CuZn2GaTe4 (102) (space group #121) by RPBE → RPBE ΔE_ads(*H) 0.43 eV
NaGdCu2P2 (0001) (space group #164) by RPBE → RPBE ΔE_ads(*H) 0.04 eV, RPBE ΔE_ads(*S) -0.45 eV, RPBE adsorption energy difference E_ads(H) − E_ads(S) 0.49 eV
Fe4Ni3 (221) (space group #2), slab: large by RPBE → RPBE ΔE_ads(*H) -0.545 eV
nickel (111) by RPBE → RPBE ΔE_ads(*H) -0.38 eV
dihafnium selenide (0001) (space group #194) by RPBE → RPBE ΔE_ads(*H) -1.00 eV
tistarite (titanium(III) oxide), (01-12) slab by RPBE → RPBE ΔE_ads(*H) 0.071 eV
YPd5Te (space group P4/mmm), (001) surface by RPBE → RPBE ΔE_ads(*H) -0.39 eV, RPBE ΔE_ads(*S) -0.866 eV, RPBE adsorption energy difference E_ads(H) − E_ads(S) 0.48 eV
Zr4BN (space group #74) by RPBE (remark: −0.92 eV on another face) → RPBE ΔE_ads(*H) -1.228 eV
alpha-dicobalt silicide (013) by RPBE → RPBE ΔE_ads(*H) -0.59 eV, OH adsorption energy (RPBE) -0.18 eV, difference in adsorption energy (H minus OH) calculated with the RPBE functional -0.41 eV
Th2Zn2Te (space group R-3m) by RPBE → RPBE ΔE_ads(*H) -0.58 eV
DyPd2Ga (space group Pnma), (101) surface by RPBE → RPBE ΔE_ads(*H) -0.41 eV
LaMn2Ge2 (001) (space group #139), slab: large by RPBE → RPBE ΔE_ads(*H) -0.28 eV, RPBE ΔE_ads(*N) -0.43 eV, RPBE adsorption energy difference E_ads(H) − E_ads(N) 0.148 eV
Y2MgCu2 (space group P4/mbm) by RPBE → RPBE ΔE_ads(*H) -0.812 eV, CO adsorption energy (RPBE) -2.67 eV, difference in adsorption energy (H minus CO) calculated with the RPBE functional 1.86 eV
PrTh (space group R-3m), (0001) surface by RPBE → RPBE ΔE_ads(*H) -0.60 eV, RPBE ΔE_ads(*O) -2.14 eV, RPBE adsorption energy difference E_ads(H) − E_ads(O) 1.54 eV
WBe12 (space group #139) by RPBE (remark: −0.62 eV and −0.79 eV on other faces) → RPBE ΔE_ads(*H) -0.97 eV
TiTaSe4 (001) (space group #10) by RPBE → RPBE ΔE_ads(*H) 1.10 eV
Nb3Zn3C (space group Fd-3m), (111) surface by RPBE → RPBE ΔE_ads(*H) -1.152 eV
Pt3Bi4Te2 (0001) (space group #157) by RPBE → RPBE ΔE_ads(*H) 0.58 eV, OH adsorption energy (RPBE) 0.60 eV, difference in adsorption energy (H minus OH) calculated with the RPBE functional -0.01 eV
NdCu4Al8 (100) (space group #139) by RPBE → RPBE ΔE_ads(*H) -0.48 eV
Co2Ir (0001) (space group #164), slab: large by RPBE → RPBE ΔE_ads(*H) -0.087 eV
NiPd3Si4 (012) (space group #11) by RPBE → RPBE ΔE_ads(*H) -0.508 eV, CO adsorption energy (RPBE) -0.55 eV, difference in adsorption energy (H minus CO) calculated with the RPBE functional 0.04 eV
Ag2Ga (space group P-62m), (11-21) surface by RPBE (remark: relaxed again to a volume 10% larger than its try's) → RPBE ΔE_ads(*H) 0.42 eV, OH adsorption energy (RPBE) 0.15 eV, difference in adsorption energy (H minus OH) calculated with the RPBE functional 0.27 eV
Zr6As2O (310) (space group #12) by RPBE → RPBE ΔE_ads(*H) -1.16 eV
PtGeTe (100) (space group #198) by RPBE → RPBE ΔE_ads(*H) -0.12 eV
ZnNi2O3(O2) (space group C2/m), (20-1) surface by RPBE (remark: relaxed again to a volume 8% larger than its try's) → RPBE ΔE_ads(*H) -0.771 eV, CO adsorption energy (RPBE) -0.24 eV, difference in adsorption energy (H minus CO) calculated with the RPBE functional -0.53 eV
Ga4As3N (110) (space group #215) by RPBE → RPBE ΔE_ads(*H) -0.42 eV
Ti6C (0001) (space group #162), slab: large by RPBE → RPBE ΔE_ads(*H) -1.05 eV
Sc2NbNi9 (001) (space group #123) by RPBE → RPBE ΔE_ads(*H) -0.817 eV, CO adsorption energy (RPBE) -2.09 eV, difference in adsorption energy (H minus CO) calculated with the RPBE functional 1.27 eV
CeFe9Si4 (space group I4/mcm), (110) surface by RPBE → RPBE ΔE_ads(*H) -0.79 eV, OH adsorption energy (RPBE) -1.31 eV, difference in adsorption energy (H minus OH) calculated with the RPBE functional 0.52 eV
As2Te2Se (0001) (space group #166) by RPBE → RPBE ΔE_ads(*H) 1.00 eV
Ba3Pt (0001) (space group #148) by RPBE → RPBE ΔE_ads(*H) -0.299 eV
Hf3SiC (130) (space group #63) by RPBE → RPBE ΔE_ads(*H) -1.25 eV